DFT results

With RPBE on r²SCAN geometries, we obtain for Ag at an Mo site in a-Mo2C (unweighted average over sites) (remark: not checked against measurements; a learned potential made the glass) a substitutional formation energy referenced to bulk Ag and bulk Mo of 1.94 eV.
With ωB97M-V without VV10//ωB97X-D3(BJ), we obtain for gaseous BCl2(hmds) (name: (bis(trimethylsilyl)amino)dichloroborane) a dipole moment of 2.67 D.
Calculations on NaCl-type Zn0.67Mg0.33O with Hf on 4.17% of cation sites, compensated by 4.17% cation-site vacancies (fully relaxed Zn28Mg16Hf2O48 supercell, one special quasi-random structure) with HSE06 on r²SCAN+rVV10 geometries (remark: the same calculation in r2SCAN+rVV10 missed its lab check) yield an energy difference from the wurtzite phase, E − E_wurtzite of 51.2 meV per formula unit.
With r²SCAN, we obtain for GaP:Se (F-43m, [Se] = 1.5×10²¹ cm⁻³, 6.25% of the P sublattice) (periodically doped with neutral impurities, r2SCAN cell parameters from before doping, excluding SOC) (remark: not checked against measurements) an EF relative to the CB edge (undoped host, rigid bands, equal number of added electrons) of 0.309 eV and a rigid-band density of states at the Fermi level of the undoped host at the same electron concentration of 9.7e+21 per eV per cm³.
With PBEsol, we obtain for Nb5 cluster on Mo(110) (lowest-energy geometry found, no chemical reaction with the support) (remark: the same calculation in r2SCAN+rVV10 missed its lab check) a binding energy per atom relative to isolated adatoms (positive = bound) of 0.59 eV, an energy required to detach a single atom from the cluster onto the bare surface as an isolated adatom of 0.50 eV, an excess energy per atom relative to the bulk metal of 0.27 eV and an energy to split into supported clusters of 3 and 2 atoms of 0.93 eV.
Calculations on a single Al adatom at a B-type step on Al(111) with Ag in every other edge site with transition-state theory on RPBE with r²SCAN+rVV10's prefactor (remark: the same calculation in r2SCAN+rVV10 missed its lab check on barriers; the adatom is metastable, as it's lower once it enters or rearranges the surface; the added element's arrangement is assumed) yield a step-down hop rate per path at 25 °C of 1.4e+07 s⁻¹, a step-down hop rate per path at 100 °C of 1.5e+08 s⁻¹, a step-down hop rate per path at 250 °C of 2.4e+09 s⁻¹ and a step-down hop rate per path at 400 °C of 1.1e+10 s⁻¹.
With transition-state theory with Eckart tunneling on ωB97M-V//ωB97X-D3(BJ), we obtain for the gas-phase ligand exchange MoH2(EtCp)2 + AlH3 → MoH3(EtCp) + AlH2(EtCp) (remark: not checked against measurements; in ωB97M-V at 300 °C it's limited by the products' separation, so only an upper bound; needs a change of spin, so may be far slower) a common logarithm of the high-pressure-limit reaction probability per collision at 100 °C on the triplet potential energy surface of -28.3, a common logarithm of the high-pressure-limit reaction probability per collision at 200 °C on the triplet potential energy surface of -21.3, a common logarithm of the high-pressure-limit reaction probability per collision at 300 °C on the triplet potential energy surface of -16.7 and a common logarithm of the high-pressure-limit reaction probability per collision at 400 °C on the triplet potential energy surface of -13.5.
With r²SCAN, we obtain for the rearranged defect that replaces one Al with N in OsAl in Pm-3m (remark: may depend on the cell's size; probably only metastable against splitting into two defects) a relaxation volume V_rel calculated with a supercell of 216 lattice sites of 6.2 Å^3, a shortest defect–Al distance of 1.83 Å and a net atomic charge of the N defect atom from Bader analysis of -1.78 e.